Computed values

* (101) surface of α-cristobalite SiO₂ with 4.9 Q³ silanols/nm², band of the bend of OH bonded to Mo (the higher in wavenumber of 2 such; one mode per cell) at the reacting site after the step O-MoCl3(OH)* + H2O → O-MoCl2(OH)2* + HCl (earlier: MoCl5 binds at O-H and loses Cl as HCl, then H2O replaces the grafted group's Cl with OH, releasing HCl), in-plane cell area of 1.6 nm²: PBEsol (remark: such values missed their lab check in r2SCAN+rVV10; the product may have lower forms) harmonic wavenumber 1194 cm-1
* hydroxylated monoclinic HfO2(-111), with 2.3 terminal OH and 2.3 bridging OH per nm², band of the O-Si stretch of SiH bonded to Hf and two O (one mode per cell) at the reacting site after the step O-H* + SiH3(NSi2H6) → O-SiH3* + disilazane, 1.3 nm² cell: PBEsol (remark: such values missed their lab check in r2SCAN+rVV10; the product may have lower forms) harmonic wavenumber 714 cm-1
* H-terminated Si(100)-(2×1) (one H per dimer atom), band of the bend of CH bonded to two C (mixed with the C-C stretch of CH bonded to two C; the 2nd highest in wavenumber of 9 such; one mode per cell) at the reacting site after the step Si-H* + SiPh(OMe)3 → Si-SiPh(OMe)2* + MeOH, in-plane cell area of 1.2 nm²: r2SCAN+rVV10 (remark: the product may have lower forms) harmonic wavenumber 1457 cm-1
* clean (0001) surface of ruthenium, band of the bend of CH bonded to two C and Ru (the 6th highest in wavenumber of 6 such; 2 modes per cell) at the reacting site before the step C5H5* + H* → CpH (earlier: CpH dissociates at a bond to H), in-plane cell area of 1.0 nm²: PBEsol (remark: such values missed their lab check in r2SCAN+rVV10) harmonic wavenumber (intensity-weighted mean) 721 cm-1
* β-Si₃N₄(0001) with NH₂ and NH coverages of 6.0 and 6.0 nm⁻², band of the antisymmetric Si-N stretch of NH bonded to two Si (3 modes per cell) at the reacting site before the step N-H* + HfI4 → N-HfI3* + HI, in-plane cell area of 1.5 nm²: r2SCAN+rVV10 (remark: such values missed their lab check in r2SCAN+rVV10; less sure, as it couples to atoms that were held) harmonic wavenumber (intensity-weighted mean) 951 cm-1